Simulation summary

With r2SCAN+rVV10, we obtain for GaAlNSb in R3m a near-Fermi-level density of states (DOS, window half-width ≈ 0.2 eV) of 0.233 states/eV per atom.
With AM05, we obtain for Zr3Ag in Pm-3m (-1.5% isotropic strain within the (001) plane) a near-Fermi-level density of states (DOS, window half-width ≈ 0.2 eV) of 1.294 states/eV per atom, an average Fermi velocity of 2.857 10⁵ m/s, a strain-induced change in total energy of 2.975 meV per atom and an avg. in-plane stress (+ = tension) of -1.612 GPa.
Calculations on LuInAl2As4 in P4/mmm with TPSS yield a near-Fermi-level density of states (DOS, window half-width ≈ 0.2 eV) of 0.311 states/eV per atom.
With LAK, we obtain for WVO4 in I-4m2 (constrained to the TiVO4 lattice) a near-Fermi-level density of states (DOS, window half-width ≈ 0.2 eV) of 0.410 states/eV per atom, a spin polarization near the Fermi level of 86.40 % and a largest atomic spin magnetic moment of 2.018 Bohr magnetons.
With vdW-DF-cx, we obtain for Zr2Ti2NbN5 in Immm a near-Fermi-level density of states (DOS, window half-width ≈ 0.2 eV) of 0.406 states/eV per atom.
With LDA, we obtain for a two-dimensional (2D) nanosheet of TaMoS4 a near-Fermi-level density of states (DOS, window half-width ≈ 0.2 eV) of 0.446 states/eV per atom.
Calculations on MgCNi3 in Pm-3m (-2.4% biaxial strain parallel to (001), zero out-of-plane strain) with PBEsol yield a near-Fermi-level density of states (DOS, window half-width ≈ 0.2 eV) of 0.832 states/eV per atom, a strain-induced change in total energy of 19.31 meV per atom and an avg. in-plane stress (+ = tension) of -12.80 GPa.
Calculations on In2AlSb3 in P-3m1 with PBE yield a near-Fermi-level density of states (DOS, window half-width ≈ 0.2 eV) of 0.623 states/eV per atom.
Calculations on ordered Zr0.5Ti0.5PtSi2 in Pm (+0.75% isotropic strain within the (010) plane) with MS2 yield a near-Fermi-level density of states (DOS, window half-width ≈ 0.2 eV) of 0.336 states/eV per atom.
With PBEsol, we obtain for ordered Sb1.5P0.5As2Ga in R3m (remark: doubtful: the cells may differ in a second way, such as a distortion that only some of them made, so their differences needn't come from the stated change) a near-Fermi-level density of states (DOS, window half-width ≈ 0.2 eV) of 0.098 states/eV per atom.
With PBEsol, we obtain for CuPt-ordered In2AsSb in R3m (remark: doubtful) a near-Fermi-level density of states (DOS, window half-width ≈ 0.2 eV) of 0.034 states/eV per atom.
Calculations on B2 CoFe in Pm-3m (at p = 6 GPa) with LDA (VWN) yield a near-Fermi-level density of states (DOS, window half-width ≈ 0.2 eV) of 0.824 states/eV per atom, a spin polarization near the Fermi level of -68.17 % and a largest atomic spin magnetic moment of 2.623 Bohr magnetons. As measured, CoFe (Pm-3m) at ambient pressure has an ordered moment of 2.9 μB (for Fe, ordered alloy, neutron diffraction and magnetometer).
Calculations on Cu3Au-type SnNi3 with PBE (remark: doubtful) yield a near-Fermi-level density of states (DOS, window half-width ≈ 0.2 eV) of 0.511 states/eV per atom.
Calculations on Ta (tantalum) in Fm-3m with PBE yield a near-Fermi-level density of states (DOS, window half-width ≈ 0.2 eV) of 1.230 states/eV per atom and an average Fermi velocity of 5.523 10⁵ m/s.
Calculations on MnCoFe2 in C2/m with r2SCAN yield a near-Fermi-level density of states (DOS, window half-width ≈ 0.2 eV) of 0.908 states/eV per atom, an average Fermi velocity of 2.670 10⁵ m/s, a spin polarization near the Fermi level of -42.95 % and a largest atomic spin magnetic moment of 3.060 Bohr magnetons.
With PBE, we obtain for La2NiZnSb4 in P-4m2 (at p = 4 GPa) a near-Fermi-level density of states (DOS, window half-width ≈ 0.2 eV) of 0.326 states/eV per atom.
Calculations on A15 niobium-germanium with WC yield a near-Fermi-level density of states (DOS, window half-width ≈ 0.2 eV) of 1.373 states/eV per atom.
Calculations on LaScB4C4 in P4/m with PBEsol yield a near-Fermi-level density of states (DOS, window half-width ≈ 0.2 eV) of 0.200 states/eV per atom.
With PBE, we obtain for WTaP2I2 in P-6m2 a near-Fermi-level density of states (DOS, window half-width ≈ 0.2 eV) of 0.838 states/eV per atom.
With SCAN, we obtain for TaVSe5 in I4mm a near-Fermi-level density of states (DOS, window half-width ≈ 0.2 eV) of 0.445 states/eV per atom and a spin polarization near the Fermi level of 60.73 %.
Calculations on CoNi3Al4 in P4/mmm with rSCAN yield a near-Fermi-level density of states (DOS, window half-width ≈ 0.2 eV) of 0.432 states/eV per atom.
Calculations on LiIrIn2 in Fm-3m with vdW-DF yield a near-Fermi-level density of states (DOS, window half-width ≈ 0.2 eV) of 0.430 states/eV per atom, an average Fermi velocity of 8.043 10⁵ m/s, an isotropic shear modulus μ (Hill approximation) of 30.73 GPa, an E_VRH of 82.65 GPa, a single-crystal elastic constant C11 of 105.3 GPa and a single-crystal elastic constant C12 of 80.51 GPa.
Calculations on Ti4CN3 in C2/m (-2% isotropic strain within the (010) plane) with PBE yield a near-Fermi-level density of states (DOS, window half-width ≈ 0.2 eV) of 0.367 states/eV per atom, a strain-induced change in total energy of 15.00 meV per atom and an avg. in-plane stress (+ = tension) of -12.66 GPa.
Calculations on LiCaAlP2 in Pmmm (-0.75% isotropic strain within the (001) plane) with LDA (remark: doubtful: it relaxed to a cell whose proportions differ from the given one's by over 8%) yield a near-Fermi-level density of states (DOS, window half-width ≈ 0.2 eV) of 0.454 states/eV per atom, a strain-induced change in total energy of 1.143 meV per atom and an avg. in-plane stress (+ = tension) of -0.720 GPa.
With RPBE, we obtain for CuIn2 in P-3m1 (at p = 4 GPa) a near-Fermi-level density of states (DOS, window half-width ≈ 0.2 eV) of 0.331 states/eV per atom and an average Fermi velocity of 10.86 10⁵ m/s.
With AM05, we obtain for Mo3Al in Fm-3m (on the lattice of Cu3Al) a near-Fermi-level density of states (DOS, window half-width ≈ 0.2 eV) of 0.580 states/eV per atom and an average Fermi velocity of 5.642 10⁵ m/s.
Calculations on TiN (titanium nitride) (+1.5% isotropic strain within the (001) plane) with PBE yield a near-Fermi-level density of states (DOS, window half-width ≈ 0.2 eV) of 0.444 states/eV per atom, an average Fermi velocity of 6.757 10⁵ m/s, a strain-induced change in total energy of 7.801 meV per atom and an avg. in-plane stress (+ = tension) of 8.775 GPa.
Calculations on ErZnPb in F-43m (+3% isotropic strain within the (001) plane) with LAK (remark: not the ground state) yield a near-Fermi-level density of states (DOS, window half-width ≈ 0.2 eV) of 1.206 states/eV per atom, an average Fermi velocity of 2.629 10⁵ m/s, a spin polarization near the Fermi level of -60.25 % and a largest atomic spin magnetic moment of 2.573 Bohr magnetons.
With PBEsol, we obtain for CPb3 in P-4m2 a near-Fermi-level density of states (DOS, window half-width ≈ 0.2 eV) of 0.498 states/eV per atom and an average Fermi velocity of 6.425 10⁵ m/s.
With PBEsol, we obtain for Ge3C in P21/m a near-Fermi-level density of states (DOS, window half-width ≈ 0.2 eV) of 0.182 states/eV per atom.
With LDA, we obtain for VMnB4 in Pmmm a near-Fermi-level density of states (DOS, window half-width ≈ 0.2 eV) of 0.436 states/eV per atom, a spin polarization near the Fermi level of 2.56 % and a largest atomic spin magnetic moment of 1.469 Bohr magnetons.
With r2SCAN, we obtain for CaCu5 in P6/mmm (+1% isotropic strain within the (0001) plane) a near-Fermi-level density of states (DOS, window half-width ≈ 0.2 eV) of 0.394 states/eV per atom and an avg. in-plane stress (+ = tension) of 1.181 GPa.